{"formula": "rhombohedral tungsten disulphide", "xc": "PBE+D3(BJ)", "lowest ω_opt(Γ) (< 0 if imaginary) [cm-1]": 295.6}
{"formula": "NiAl2", "sg": "Immm", "case": "-0.8% biaxial strain in the (001) plane", "xc": "DFT-PBE", "lowest ω_opt(Γ) (< 0 if imaginary) [cm-1]": 198.1}
{"formula": "AlInSb₂", "sg": "P4̄m2", "case": "under uniaxial strain of +1.5% in the [001] direction, other dimensions fixed", "xc": "DFT (LDA)", "lowest ω_opt(Γ) (< 0 if imaginary) [cm-1]": 50.00}
{"formula": "ScInGa₂O₆", "sg": "P3̄m1", "case": "(101̄0) in-plane biaxial strain of -3%", "xc": "DFT-PBEsol", "lowest ω_opt(Γ) (< 0 if imaginary) [cm-1]": 94.97, "orientationally averaged electronic relative permittivity εr,∞": 4.473, "directionally averaged long-wavelength refractive index": 2.115}